Computed values

Task: estimate the SevenNet-l3i5+D3(BJ) (machine-learned potential) result for triclinic HfZrPdS6 [P1] (+1% biaxial strain in the (010) plane).
Answer: volume 20.3 Å^3/atom

Q: What does r2SCAN give for trigonal Ge2Si5C [P3m1] (at 6 GPa)?
A: The ΔV/V_0 is -5.355 %.